formula  symmetry  functional  result
AgCuSe$_{2}$  C2/m  r²SCAN  electrons per atom (filled shells, Ag 4d) 9.8; band centre from the Fermi level (filled shells, Ag 4d) -3.97 eV; electrons per atom (filled shells, Cu 3d) 9.5; band centre from the Fermi level (filled shells, Cu 3d) -3.17 eV; electrons per atom (filled shells, Se 4p) 4.6; band centre from the Fermi level (filled shells, Se 4p) -3.28 eV
Ca$_{2}$CeN$_{2}$  R$\bar{3}$m  r2SCAN+rVV10  electrons per atom (filled shells, Ce 5d) 1.6; band centre from the Fermi level (filled shells, Ce 5d) -3.11 eV; electrons per atom (filled shells, Ce 4f) 1.0; band centre from the Fermi level (filled shells, Ce 4f) -1.14 eV; electrons per atom (filled shells, N 2p) 4.3; band centre from the Fermi level (filled shells, N 2p) -2.72 eV
YPt$_{9}$Al$_{2}$  P4/mmm  r²SCAN  electrons per atom (filled shells, Y 4d) 2.2; band centre from the Fermi level (filled shells, Y 4d) -3.38 eV; electrons per atom (filled shells, Pt 5d) 9.0; band centre from the Fermi level (filled shells, Pt 5d) -3.42 eV; electrons per atom (filled shells, Al 3p) 2.1; band centre from the Fermi level (filled shells, Al 3p) -5.02 eV
SrAuSn  Pnma  r²SCAN  electrons per atom (filled shells, Au 5d) 9.7; band centre from the Fermi level (filled shells, Au 5d) -4.70 eV; electrons per atom (filled shells, Sn 5s) 1.6; band centre from the Fermi level (filled shells, Sn 5s) -7.44 eV; electrons per atom (filled shells, Sn 5p) 3.5; band centre from the Fermi level (filled shells, Sn 5p) -2.42 eV
C$_{8}$H$_{7}$ClO$_{3}$  P2$_{1}$  r2SCAN+rVV10  electrons per atom (filled shells, C 2p) 2.6; band centre from the valence band top (filled shells, C 2p) -4.61 eV; electrons per atom (filled shells, H 1s) 0.6; band centre from the valence band top (filled shells, H 1s) -5.73 eV; electrons per atom (filled shells, O 2p) 4.6; band centre from the valence band top (filled shells, O 2p) -4.21 eV
TlTiSbO$_{6}$  P312  r²SCAN  electrons per atom (filled shells, Sb 5s) 0.7; band centre from the valence band top (filled shells, Sb 5s) -7.34 eV; electrons per atom (filled shells, Sb 5p) 1.0; band centre from the valence band top (filled shells, Sb 5p) -4.19 eV; electrons per atom (filled shells, O 2p) 5.0; band centre from the valence band top (filled shells, O 2p) -2.08 eV
K$_{4}$LiPu$_{3}$O$_{8}$  C2/m  r2SCAN+U  electrons per atom (filled shells, O 2p) 4.9; band centre from the Fermi level (filled shells, O 2p) -3.98 eV
MnPd$_{3}$Zn  Cmcm  r²SCAN  electrons per atom (filled shells, Mn 3d) 5.5; band centre from the Fermi level (filled shells, Mn 3d) -3.20 eV; electrons per atom (filled shells, Pd 4d) 9.5; band centre from the Fermi level (filled shells, Pd 4d) -2.96 eV; electrons per atom (filled shells, Zn 3d) 10; band centre from the Fermi level (filled shells, Zn 3d) -7.27 eV
C$_{15}$H$_{14}$Cl$_{2}$N$_{2}$O$_{2}$  P$\bar{1}$  r2SCAN+rVV10  electrons per atom (filled shells, C 2p) 2.7; band centre from the valence band top (filled shells, C 2p) -5.08 eV; electrons per atom (filled shells, H 1s) 0.6; band centre from the valence band top (filled shells, H 1s) -5.46 eV; electrons per atom (filled shells, O 2p) 4.4; band centre from the valence band top (filled shells, O 2p) -4.18 eV
Rb$_{4}$Sr$_{2}$TiAs$_{4}$  Cc  r2SCAN+rVV10  electrons per atom (filled shells, Rb 4p) 6.0; band centre from the valence band top (filled shells, Rb 4p) -11.86 eV; electrons per atom (filled shells, Ti 3d) 2.7; band centre from the valence band top (filled shells, Ti 3d) -1.18 eV; electrons per atom (filled shells, As 4s) 1.7; band centre from the valence band top (filled shells, As 4s) -9.11 eV
Ag3ZnGa7  C2/m  r²SCAN  electrons per atom (filled shells, Ag 4d) 9.7; band centre from the Fermi level (filled shells, Ag 4d) -5.29 eV; electrons per atom (filled shells, Zn 3d) 9.9; band centre from the Fermi level (filled shells, Zn 3d) -8.00 eV; electrons per atom (filled shells, Ga 4s) 1.2; band centre from the Fermi level (filled shells, Ga 4s) -6.23 eV
Li$_{4}$TlMn$_{3}$Cl$_{12}$  P1  r2SCAN+U+rVV10  electrons per atom (filled shells, Tl 6s) 2.0; band centre from the valence band top (filled shells, Tl 6s) -3.28 eV; electrons per atom (filled shells, Tl 6p) 0.7; electrons per atom (filled shells, Mn 3d) 5.1; band centre from the valence band top (filled shells, Mn 3d) -3.10 eV; electrons per atom (filled shells, Cl 3p) 5.6
Ag$_{6}$Au$_{2}$Sb  Immm  r²SCAN  electrons per atom (filled shells, Ag 4d) 9.9; band centre from the Fermi level (filled shells, Ag 4d) -4.77 eV; electrons per atom (filled shells, Au 5d) 9.8; band centre from the Fermi level (filled shells, Au 5d) -4.17 eV; electrons per atom (filled shells, Sb 5s) 1.8; band centre from the Fermi level (filled shells, Sb 5s) -9.36 eV
Pd$_{5}$InGe  P4/mmm  r²SCAN  electrons per atom (filled shells, Ge 4s) 1.4; band centre from the Fermi level (filled shells, Ge 4s) -9.32 eV; electrons per atom (filled shells, Ge 4p) 2.7; band centre from the Fermi level (filled shells, Ge 4p) -3.85 eV
Ca$_{2}$Pt$_{4}$GeSb$_{3}$  P$\bar{4}$m2  r²SCAN  electrons per atom (filled shells, Pt 5d) 9.2; band centre from the Fermi level (filled shells, Pt 5d) -3.73 eV; electrons per atom (filled shells, Ge 4s) 1.6; band centre from the Fermi level (filled shells, Ge 4s) -8.54 eV; electrons per atom (filled shells, Ge 4p) 2.9; band centre from the Fermi level (filled shells, Ge 4p) -3.64 eV
Cd2Ga3CrO8  R-3m  r2SCAN+U  electrons per atom (filled shells, Cr 3d) 4.1; band centre from the valence band top (filled shells, Cr 3d) -1.64 eV; electrons per atom (filled shells, O 2p) 5.1; band centre from the valence band top (filled shells, O 2p) -2.84 eV
CaAg$_{3}$  P6$_{3}$/mmc  r²SCAN  electrons per atom (filled shells, Ag 4d) 9.9; band centre from the Fermi level (filled shells, Ag 4d) -4.89 eV
CaScNi$_{2}$As$_{2}$  P6$_{3}$/mmc  r²SCAN  electrons per atom (filled shells, Sc 3d) 2.0; band centre from the Fermi level (filled shells, Sc 3d) -2.90 eV; electrons per atom (filled shells, Ni 3d) 9.0; band centre from the Fermi level (filled shells, Ni 3d) -1.91 eV; electrons per atom (filled shells, As 4s) 1.6; band centre from the Fermi level (filled shells, As 4s) -11.82 eV
Cs$_{2}$KGdBr$_{6}$  Fm$\bar{3}$m  r2SCAN+rVV10  electrons per atom (filled shells, Cs 5p) 6.0; band centre from the valence band top (filled shells, Cs 5p) -6.75 eV; electrons per atom (filled shells, K 3p) 6.0; band centre from the valence band top (filled shells, K 3p) -11.37 eV; electrons per atom (filled shells, Gd 5d) 1.8; electrons per atom (filled shells, Gd 4f) 7.1
Sr$_{5}$Ga$_{2}$Sb  I4/mcm  r²SCAN  electrons per atom (filled shells, Ga 4s) 1.5; band centre from the Fermi level (filled shells, Ga 4s) -5.73 eV; electrons per atom (filled shells, Ga 4p) 3.2; band centre from the Fermi level (filled shells, Ga 4p) -1.10 eV; electrons per atom (filled shells, Sb 5s) 1.8; band centre from the Fermi level (filled shells, Sb 5s) -9.11 eV
Sr$_{3}$Pd$_{2}$Ag$_{7}$  R$\bar{3}$m  r²SCAN  electrons per atom (filled shells, Pd 4d) 9.6; band centre from the Fermi level (filled shells, Pd 4d) -2.18 eV; electrons per atom (filled shells, Ag 4d) 9.9; band centre from the Fermi level (filled shells, Ag 4d) -5.00 eV
K3CuZn2F9  C2/m  r2SCAN+U  electrons per atom (filled shells, K 3p) 6.0; band centre from the valence band top (filled shells, K 3p) -11.17 eV; electrons per atom (filled shells, Cu 3d) 9.1; band centre from the valence band top (filled shells, Cu 3d) -3.35 eV; electrons per atom (filled shells, Zn 3d) 10; band centre from the valence band top (filled shells, Zn 3d) -3.74 eV
Sc2CuAu2ZnAl2  P-4m2  r²SCAN  electrons per atom (filled shells, Zn 3d) 9.9; band centre from the Fermi level (filled shells, Zn 3d) -7.95 eV; electrons per atom (filled shells, Al 3p) 2.9; band centre from the Fermi level (filled shells, Al 3p) -3.48 eV
RbPdHBr$_{6}$  P$\bar{1}$  r2SCAN+rVV10  electrons per atom (filled shells, Rb 4p) 6.0; band centre from the valence band top (filled shells, Rb 4p) -9.60 eV; electrons per atom (filled shells, Pd 4d) 8.5; band centre from the valence band top (filled shells, Pd 4d) -3.67 eV; electrons per atom (filled shells, H 1s) 0.6; band centre from the valence band top (filled shells, H 1s) -6.00 eV
Y4NiIn  F-43m  r²SCAN  electrons per atom (filled shells, In 5p) 2.5; band centre from the Fermi level (filled shells, In 5p) -2.11 eV
Hf$_{4}$Ge$_{2}$CN  P$\bar{3}$m1  r²SCAN  electrons per atom (filled shells, C 2p) 3.3; band centre from the Fermi level (filled shells, C 2p) -3.76 eV; electrons per atom (filled shells, N 2p) 4.0; band centre from the Fermi level (filled shells, N 2p) -6.01 eV
BaSrPdGa  R3m  r2SCAN+rVV10  electrons per atom (filled shells, Ba 5p) 6.0; band centre from the Fermi level (filled shells, Ba 5p) -14.17 eV; electrons per atom (filled shells, Pd 4d) 9.5; band centre from the Fermi level (filled shells, Pd 4d) -3.10 eV; electrons per atom (filled shells, Ga 4s) 1.6; band centre from the Fermi level (filled shells, Ga 4s) -6.10 eV
Tl3AcSc2Se6  C2/m  r2SCAN+rVV10  electrons per atom (filled shells, Tl 6s) 1.9; band centre from the valence band top (filled shells, Tl 6s) -5.08 eV; electrons per atom (filled shells, Tl 6p) 1.0; electrons per atom (filled shells, Sc 3d) 1.6; electrons per atom (filled shells, Ac 6d) 1.9; electrons per atom (filled shells, Ac 5f) 0.4
RbK2CdH5  I4/mcm  r²SCAN  electrons per atom (filled shells, H 1s) 1.6; band centre from the valence band top (filled shells, H 1s) -1.49 eV
VMo$_{3}$Se$_{8}$  P$\bar{6}$m2  r2SCAN+rVV10  electrons per atom (filled shells, V 3d) 3.8; band centre from the Fermi level (filled shells, V 3d) -2.49 eV; electrons per atom (filled shells, Mo 4d) 5.2; band centre from the Fermi level (filled shells, Mo 4d) -2.99 eV; electrons per atom (filled shells, Se 4p) 4.2; band centre from the Fermi level (filled shells, Se 4p) -3.48 eV
Yb8Tl3  P-1  r²SCAN  electrons per atom (filled shells, Tl 6p) 2.4; band centre from the Fermi level (filled shells, Tl 6p) -1.71 eV
Mg(ClO$_{3}$)$_{2}$·2H$_{2}$O  P2$_{1}$/c  r2SCAN+rVV10  electrons per atom (filled shells, H 1s) 0.3; band centre from the valence band top (filled shells, H 1s) -6.88 eV; electrons per atom (filled shells, Cl 3p) 2.4; band centre from the valence band top (filled shells, Cl 3p) -6.82 eV; electrons per atom (filled shells, O 2p) 4.9; band centre from the valence band top (filled shells, O 2p) -3.17 eV